DFT results

Mn4Al11 (P-1), (001) surface by RPBE → O adsorption energy (RPBE) -1.17 eV
CoPdSi (P4/nmm, no. 129), (001) surface plane by r2SCAN meta-GGA → E$_{ads}$ of H$_{2}$O (r2SCAN) -0.52 eV, E$_{ads}$ of NH$_{3}$ (r2SCAN) -0.68 eV, ΔE$_{ad}$(H$_{2}$O) − ΔE$_{ad}$(NH$_{3}$) from DFT with r²SCAN 0.161 eV
hydroxyl topaz (Al$_{2}$SiO$_{4}$(OH)$_{2}$) (Pna2$_{1}$, no. 33) by r2SCAN meta-GGA → formation energy -2.6 eV atom⁻¹
Ag$_{4}$Ta$_{7}$SbF$_{48}$ (P1, no. 1) by r²SCAN+D4 (remark: the magnetic order is undecided) → maximum local magnetic moment 0.62 μB, J$_{s}$ 0.05 T
La$_{3}$CrTi$_{3}$O$_{12}$ (Pm, no. 6) by r²SCAN+U → formation energy -3.5 eV atom⁻¹
ErAgSn$_{2}$ (P4/mmm, no. 123), (212) surface plane by r²SCAN+rVV10 → electron work function 4.0 eV
BiMg$_{2}$O$_{4}$ (Fd$\bar{3}$m, no. 227), spin polarization neglected by r2SCAN meta-GGA → ρ 6.20 g/cm³, energy of cohesion 4.55 eV atom⁻¹, N(E$_{F}$) 0.359 per eV per atom
MgNbPt$_{2}$ (I4/mmm, no. 139) by r2SCAN meta-GGA → formation energy -0.6 eV atom⁻¹
Th$_{2}$Cu$_{2}$Sn (Cmmm, no. 65) by r2SCAN meta-GGA → shear modulus of elasticity 34 GPa, modulus of elasticity 90 GPa
Y$_{2}$Co$_{3}$Si$_{5}$ (C2/c, no. 15) by r2SCAN meta-GGA → calculated band gap E$_{g}$ 0.0 eV
AgCd$_{2}$InS$_{4}$ (Pmn2$_{1}$, no. 31) by HSE06 hybrid DFT → calculated minimum direct energy gap 1.89 eV
ZnSc$_{4}$N$_{3}$ (P6$_{3}$/mmc, no. 194) by r²SCAN, harmonic → minimum optical phonon frequency at q = 0 (r2SCAN, imaginary given as negative) 34 1/cm, r2SCAN maximum zone-center phonon frequency without the nonanalytic correction 599 1/cm, lowest phonon frequency at cell-doubling wave vectors from r2SCAN (negative values denote imaginary modes) 22 1/cm, largest imaginary phonon frequency (r2SCAN, given as negative, 0 if none) 0 1/cm, highest phonon frequency calculated with r2SCAN 606 1/cm, mean vibrational frequency from the r²SCAN functional 321 1/cm
In5As3S3 (Cm) by HSE06 hybrid DFT → calculated band gap E$_{g}$ 1.4 eV
ZrGa (I4$_{1}$/amd, no. 141), (001) surface plane by r2SCAN meta-GGA → r²SCAN adsorption energy of F -2.369 eV
wurtzite AlN (P63mc) by an optimally tuned hybrid → calculated band gap E$_{g}$ 6.5 eV; vs experimental value: band gap = 6.2 eV (wurtzite, 298 K)
pyrochlore samarium stannate by r2SCAN meta-GGA → ρ 7.41 g/cm³, signed distance to the hull of all other phases (positive above) -110 meV atom⁻¹
orthorhombic disilver chromate by HSE06 hybrid DFT → electron Fermi-surface complexity factor calculated with the HSE06 hybrid functional 1.9, smallest principal electron effective mass (HSE06) 2.56 m0, maximum eigenvalue of the electron effective mass tensor at the HSE06 level 10.16 m0, HSE06 minimum direct CB1–CB2 splitting near the CBM 0.00 eV, assured HSE06 conduction-band complexity factor 1.9, assured HSE06 electron DOS effective mass 5.64 m0
Sr$_{2}$Bi$_{2}$Se$_{5}$ (Pnma, no. 62) by r²SCAN+rVV10 → formation energy -1.3 eV atom⁻¹
alacranite (As$_{8}$S$_{9}$), gap: G0W0, wavelength: 589, thickness: 500 by r²SCAN+rVV10 with independent particles and G0W0's gap, at 589 nm → sub-direct-gap refractive index n(589 nm) 2.71, refractive-index anisotropy Δn at 589 nm (when below the direct energy gap) 0.099
Mn$_{2}$FeCoP$_{2}$ (Pmc2$_{1}$, no. 26), (012) surface plane by r2SCAN meta-GGA → surface energy per unit area 1.8 J/m2
Co$_{8}$Pt (I4/mmm, no. 139) by r²SCAN+rVV10 → maximum local magnetic moment 2.00 μB, J$_{s}$ 1.77 T, absolute spin polarisation at the Fermi level 62 %, lowest energy among non-FM spin configurations, referenced to FM 215 meV per magnetic atom
LiCo$_{2}$Ge (Fm$\bar{3}$m, no. 225) by r2SCAN meta-GGA → ρ 7.61 g/cm³, signed distance to the hull of all other phases (positive above) 95 meV atom⁻¹, energy of cohesion 3.80 eV atom⁻¹, N(E$_{F}$) 0.33 per eV per atom
PrIrI (P$\bar{3}$m1, no. 164) by r²SCAN+rVV10 → mean atomic volume 31 Å³/atom
Mg4Ti5NbO16 (P1) by r²SCANh → net magnetic moment μ 0.0 μB per atom
BaSrGdBiO$_{6}$ (P$\bar{1}$, no. 2) by r²SCAN+rVV10 → ρ 7.35 g/cm³, signed distance to the hull of all other phases (positive above) 13 meV atom⁻¹, energy of cohesion 5.50 eV atom⁻¹
Ba(SeCN)$_{2}$ (C2/c, no. 15), (001) surface plane by DD-RSH-CAM, as a correction to r²SCAN → electron affinity χ calculated with DD-RSH-CAM 1.88 eV, IP (DD-RSH-CAM, most stable surface) 7.88 eV
B2 ScPt (Pm-3m), (211) surface by r2SCAN meta-GGA → electron work function 3.4 eV
chloromagnesite (anhydrous magnesium chloride) by r²SCAN+rVV10 → net magnetic moment μ 0.0 μB per atom
Ca$_{2}$LaIr (Pnma, no. 62) by r²SCAN+rVV10 → ρ 5.66 g/cm³, signed distance to the hull of all other phases (positive above) 24 meV atom⁻¹, energy of cohesion 4.44 eV atom⁻¹, N(E$_{F}$) 0.59 per eV per atom
ordered Cd$_{0.875}$Zn$_{0.125}$Te (F$\bar{4}$3m, no. 216), (110) surface plane by r²SCAN+rVV10 → surface energy per unit area 0.4 J/m2
NbW$_{7}$Se$_{16}$ (P$\bar{6}$m2, no. 187) by r²SCAN+rVV10 → ρ 8.81 g/cm³, signed distance to the hull of all other phases (positive above) 6 meV atom⁻¹, energy of cohesion 5.19 eV atom⁻¹, N(E$_{F}$) 0.19 per eV per atom
Nd8Cr7OsO24 (P-1) by r²SCAN+U → ρ 7.43 g/cm³